Simulation summary

According to r2SCAN, the (100) SrMgGaGe2 surface (I-4m2) (d_slab = 4.3 Å) has a vacuum work function of 3.50 eV.